EAM (force field) gives Ti2CoAl (F-43m) a lowest zone-center optical phonon frequency (negative if imaginary) of 155.8 cm⁻¹.

rVV10 gives Mo1 S3 Se5 W3 (P3m1) ((0001) biaxial strain, ε∥ = +2%, ε⊥ = 0) a lowest zone-center optical phonon frequency (negative if imaginary) of 13.97 cm⁻¹.

PBEsol gives Al1 Pt2 Sr1 Ti1 (I4̄m2) a lowest zone-center optical phonon frequency (negative if imaginary) of 103.2 cm⁻¹.

r2SCAN predicts that MgCd2HgSe4 (I-42m) (-1.2% biaxial strain in the (001) plane) has a lowest zone-center optical phonon frequency (negative if imaginary) of 32.53 cm⁻¹.

HSE06 gives Ba3SrAg4Se6 (Cm) (-1.5% biaxial strain in the (100) plane) a lowest zone-center optical phonon frequency (negative if imaginary) of 39.10 cm⁻¹.

PBEsol predicts that As2 Hf1 Ti2 Zr1 (I4mm) (under 2.5 GPa pressure) has a lowest zone-center optical phonon frequency (negative if imaginary) of 107.6 cm⁻¹.

r2SCAN predicts that BeCdO2 (I-42d) has a lowest zone-center optical phonon frequency (negative if imaginary) of 123.8 cm⁻¹, an average electronic part of the relative permittivity of 4.247, a n_avg (long-wavelength limit, mean over directions) of 2.061 and a birefringence n∥ − n⊥ relative to the optic axis of -0.020.

r2SCAN predicts that Rb4AuBr2Cl (P2/m) has a lowest zone-center optical phonon frequency (negative if imaginary) of 28.68 cm⁻¹, an average electronic part of the relative permittivity of 2.638 and a n_avg (long-wavelength limit, mean over directions) of 1.624.

r2SCAN predicts that Hf1 Ni3 Zn4 (I4/mmm) (keeping the HfTi₃Zn₄ lattice) has a lowest zone-center optical phonon frequency (negative if imaginary) of -40.53 cm⁻¹.

r2SCAN gives Au3 Cu1 (P4/mmm) a lowest zone-center optical phonon frequency (negative if imaginary) of 52.33 cm⁻¹.

r2SCAN gives Al1 B2 Ga2 P5 (R3m) (keeping the Ga₂AlB₂As₅ lattice) a lowest zone-center optical phonon frequency (negative if imaginary) of 68.91 cm⁻¹.

PET-OMat-S (machine-learned potential) gives Ca2 Ir1 N2 Rh1 (Pmmm) a lowest zone-center optical phonon frequency (negative if imaginary) of 77.61 cm⁻¹.

SevenNet-0+D3(BJ) (machine-learned potential) gives Cl4 Na1 O1 Ta1 (C2) a lowest zone-center optical phonon frequency (negative if imaginary) of 27.09 cm⁻¹.

optPBE-vdW gives Cu3 Pt1 (Cmmm) a lowest zone-center optical phonon frequency (negative if imaginary) of 75.69 cm⁻¹.

EAM (force field) gives Co1 Ni5 (Cmmm) a lowest zone-center optical phonon frequency (negative if imaginary) of 185.9 cm⁻¹.

r2SCAN gives Br4 Ra1 Sr1 (R3̄m) ((0001) biaxial strain, ε∥ = +3%, ε⊥ = 0) a lowest zone-center optical phonon frequency (negative if imaginary) of 39.71 cm⁻¹, an average electronic part of the relative permittivity of 2.956, a n_avg (long-wavelength limit, mean over directions) of 1.719 and a birefringence n∥ − n⊥ relative to the optic axis of 0.001.